Simulation summary

β-trisilicon tetranitride (space group P6<sub>3</sub>/m), substitutional P impurity at the Si site paired with a substitutional Mg impurity at the Si site, charge +1, spin 1, about C1 symmetry, nucleus: Si with 4 N at 1.72 to 1.74 Å, 1.74 Å from the atom with the most spin
functional: PBEsol on HSE06 geometries
remark: the isotropic part lacks core polarization
isotropic ²⁹Si hyperfine coupling a: 10.8 MHz
axial ²⁹Si hyperfine coupling b (A∥ = a + 2b): -0.12 MHz

4H-carborundum, C self-interstitial paired with Si on the C site, 4H polytype, charge +1, spin 1/2, on the quasi-cubic site of C, about Cs symmetry, nucleus: Si with 4 C at 1.80 to 1.89 Å, 1.8 Å from the atom with the most spin
functional: DFT-HSE06
remark: this charge is never the stable one; the isotropic part lacks core polarization
isotropic ²⁹Si hyperfine coupling a: 24.4 MHz
axial ²⁹Si hyperfine coupling b (A∥ = a + 2b): 0.80 MHz

elemental silicon (Si), interstitial F paired with a S substitutional, charge 0, spin 1/2, about Cs symmetry, nucleus: Si with 1 S at 2.31 Å and 3 Si at 2.33 to 2.36 Å, with the most spin, mean of 2 alike
functional: DFT-HSE06
remark: probably depends on the cell's size; sensitive to the k-mesh; the isotropic part lacks core polarization
isotropic ²⁹Si hyperfine coupling a: -7.82 MHz
axial ²⁹Si hyperfine coupling b (A∥ = a + 2b): -6.41 MHz

zinc-blende Si<sub>0.5</sub>Ge<sub>0.5</sub> (space group F-43m), substitutional P impurity at the Si site paired with a substitutional P impurity at the Ge site, an ordered alloy, charge +1, spin 1/2, about C3v symmetry, nucleus: Si with 4 Ge at 2.39 to 2.40 Å, 3.87 Å from the atom with the most spin, mean of 3 alike
functional: DD-PBE0 on HSE06 geometries
remark: rough, as it's sensitive to the k-mesh; the isotropic part lacks core polarization
isotropic ²⁹Si hyperfine coupling a: -20.8 MHz
axial ²⁹Si hyperfine coupling b (A∥ = a + 2b): -1.60 MHz